compound	space group	case	method	remark	result
ZrNi4Ag	F-43m	-	SevenNet-l3i5 (machine-learned potential)	-	volume 13.3 Å³/atom
2H-gold	-	-	DFT-PBEsol	without LO-TO splitting	top zone-centre optical mode 149 1/cm
monoclinic Zn₂Mg₅O₇	C2/m	biaxial ε_∥ = -1.5%, (100) plane	MACE-MPA-0+D3(BJ) (machine-learned potential)	-	E_strained − E_unstrained 4.816 meV per atom; direction-averaged in-plane stress σ_ip (positive for tension) -5.526 GPa
germanium(II) sulfide (GeS)	-	2D slab	revPBE+SOC	-	valence band maximum below the vacuum level 5.04 eV